transition-state theory on optB88-vdW//r2SCAN+rVV10 run on model SiOCH: methylated a-SiO2, 2.8 Si-CH3 nm⁻², 1.4 OH nm⁻², RuO4 adsorbed on a full inhibitor layer of butyltrihydroxysilane (bound by Si(nBu)(OH)3 → SiC4H11O3* + H*; 2.8 per nm²), 1.45 nm² periodic slab model (remark: not checked against measurements; one patch of a glass that a learned potential made; the slab may have a lower form; with estimated vibrations) finished: activation energy of non-dissociative desorption at 250 °C (Arrhenius) = 0.49 eV, log10 of the first-order rate constant for molecular desorption in s⁻¹ at 150 °C = 9.6, log10 of the first-order rate constant for molecular desorption in s⁻¹ at 250 °C = 10.7, log10 of the first-order rate constant for molecular desorption in s⁻¹ at 350 °C = 11.5
transition-state theory on HSE06-D3(BJ)//r2SCAN+rVV10 run on a-Si3N4 (F: 4.3 nm⁻², NH: 4.3 nm⁻²), aniline adsorbed, 1.16 nm² periodic slab model (remark: not checked against measurements; one patch of a glass that a learned potential made; the slab has a lower form) finished: activation energy of non-dissociative desorption at 250 °C (Arrhenius) = 0.88 eV, log10 of the first-order rate constant for molecular desorption in s⁻¹ at 150 °C = 7.9, log10 of the first-order rate constant for molecular desorption in s⁻¹ at 250 °C = 9.9, log10 of the first-order rate constant for molecular desorption in s⁻¹ at 350 °C = 11.2, log10 of the first-order rate constant for molecular desorption in s⁻¹ at 450 °C = 12.2
transition-state theory on rev-vdW-DF2//r2SCAN+rVV10 run on clean Ru(0001) surface, bis(ethylcyclopentadienyl)ruthenium adsorbed on a full inhibitor layer of pyridine (bound by pyridine → pyridine*; 2.5 per nm²), 1.57 nm² periodic slab model (remark: not checked against measurements; with estimated vibrations) finished: activation energy of non-dissociative desorption at 250 °C (Arrhenius) = 0.68 eV, log10 of the first-order rate constant for molecular desorption in s⁻¹ at 150 °C = 10.1, log10 of the first-order rate constant for molecular desorption in s⁻¹ at 250 °C = 11.7, log10 of the first-order rate constant for molecular desorption in s⁻¹ at 350 °C = 12.7
transition-state theory on rev-vdW-DF2//r2SCAN+rVV10 run on clean W(110) surface, bis(ethylcyclopentadienyl)ruthenium adsorbed, 1.13 nm² periodic slab model (remark: this method missed its lab check on desorption; crowded by its periodic images; the adsorbed molecule has a nearly broken bond) finished: activation energy of non-dissociative desorption at 250 °C (Arrhenius) = 3.99 eV, log10 of the first-order rate constant for molecular desorption in s⁻¹ at 150 °C = -28.6, log10 of the first-order rate constant for molecular desorption in s⁻¹ at 250 °C = -19.5, log10 of the first-order rate constant for molecular desorption in s⁻¹ at 350 °C = -13.4, log10 of the first-order rate constant for molecular desorption in s⁻¹ at 450 °C = -9.0